Computed values

MoO3 (Cmcm), (010) surface, ending in 2 O over Mo by r2SCAN -> mean tensile surface stress (τ$_{11}$ + τ$_{22}$)/2 1.6 N/m